NbPo2 in P63/mmc, no spin by r2SCAN+rVV10 => density 9.65 g/cm3, cohesive energy of the solid 4.10 eV per atom, density of states at the Fermi level 1.011 per eV per atom
CrNb₄V₂SiO₂₀ in P2 by r2SCAN+rVV10 => G-modulus 53 GPa, modulus of elasticity 120 GPa
Li₂Mg₃₀Zn₈O₃₉ in P4/mmm by r2SCAN meta-GGA => density 4.20 g/cm3, energy relative to competing phases 33 meV/atom, cohesive energy of the solid 4.87 eV per atom
LuMgAlO₄ in Pnma, (001) surface plane by r2SCAN meta-GGA => specific surface energy 1.6 J/m2
RbBaHf₆N₉ in Imm2, He interstitial defect (Heᵢ) by r2SCAN meta-GGA => binding energy of an extra helium atom to the host lattice -0.14 eV, partial atomic volume of a single added He atom 0.5 Å3, change in total cell magnetisation on addition of one helium atom 0.00 Bohr magnetons
KLi₅Nb₆O₁₂ in P3̄m1 by r2SCAN meta-GGA => bulk modulus B0 164 GPa
BeGeP2 in I-42d, (116) surface by r2SCAN meta-GGA => specific surface energy 1.2 J/m2
KTaN₂ in R3 by r2SCAN meta-GGA => net spin moment 0.0 Bohr magnetons per atom
LiSrBiMoO₆ in R3 by r2SCAN meta-GGA => density 6.52 g/cm3, energy relative to competing phases 103 meV/atom, cohesive energy of the solid 5.04 eV per atom
Ba₂Sr(O₂)₃ in I4/mmm by r2SCAN+rVV10 => net spin moment 0.0 Bohr magnetons per atom
LiCuO₂ in R3̄m by r2SCAN+U+rVV10 => density 5.03 g/cm3, energy relative to competing phases -36 meV/atom
HfZrGe in P4/mbm by r2SCAN meta-GGA => net spin moment 0.0 Bohr magnetons per atom
WTeO6 in R-3, element: O by r2SCAN+U => energy to create one oxygen vacancy on a crystal facet 1.12 eV
Lu2Mo3O12 in P-421m by HSE06 hybrid DFT => computed minimum direct band gap 5.01 eV
Ti5Ge3 in P63/mcm by r2SCAN meta-GGA => density 5.92 g/cm3, energy relative to competing phases -44 meV/atom, cohesive energy of the solid 5.13 eV per atom, density of states at the Fermi level 0.55 per eV per atom
Ag₇GeS₆ in P2₁3 by r2SCAN meta-GGA => net spin moment 0.0 Bohr magnetons per atom
Ag₄₈In₁₅P in P6̄m2 by r2SCAN meta-GGA => ΔEf 0.0 eV per atom
CaPt2Al2 in I4/mmm, (105) surface by r2SCAN meta-GGA => specific surface energy 1.3 J/m2
Li2PbZnS4 in I-4 by r2SCAN+rVV10 => density 3.98 g/cm3, energy relative to competing phases 82 meV/atom, cohesive energy of the solid 3.43 eV per atom
TlNb₃O₈ in P2₁/m by r2SCAN+rVV10 => ΔEf -2.7 eV per atom
CsBa₆HfRu₄O₁₈ in P3m1 by r2SCAN+rVV10 => G-modulus 56 GPa, modulus of elasticity 142 GPa
Ba₁₈Y₁₁RhMo₆O₅₄ in P1̄ by HSE06 hybrid DFT => computed band gap in the presence of spin-orbit coupling 1.70 eV
Ba₃V₆O₁₇(O₂) in P1 by r2SCAN meta-GGA => G-modulus 24 GPa, modulus of elasticity 62 GPa
Si₂AsH₄ in R3̄ by r2SCANh => computed minimum direct band gap 4.93 eV, density 0.94 g/cm3, energy relative to competing phases 26 meV/atom
Ca₁₀(O₂)(PO₄)₆ in P1 by DD-r2SCANH => energy by which the lowest direct gap exceeds the band gap with the DD-r2SCANH functional 0.00 eV
Ba₁₆CuHf₃O₂₄ in P1̄ by r2SCAN0 => density 6.72 g/cm3, energy relative to competing phases 87 meV/atom
Sc₃CoPt₂ in Cmmm by r2SCAN meta-GGA => atomic volume 17 Å3/atom
Co2TiSi in Fm-3m by r2SCAN meta-GGA => square root of the Fermi-surface average of v_F² 4.48 10⁵ m/s, plasma frequency along the a axis 2.99 eV, Drude plasma frequency for E ∥ b 2.99 eV, c-axis plasma frequency 2.99 eV
Mg₈Hg₇RhTe₁₆ in R3m by r2SCAN+rVV10 => bulk modulus B0 41 GPa
GeF₄ in Cmce by HSE06 hybrid DFT => computed minimum direct band gap 7.06 eV, computed band gap in the presence of spin-orbit coupling 7.06 eV
IrPt3Sn4 in P-3m1, (10-11) surface by r2SCAN meta-GGA => specific surface energy 1.2 J/m2
Hg₃Zn₇Si₁₀As₂₀ in C2 by r2SCAN meta-GGA => atomic volume 22 Å3/atom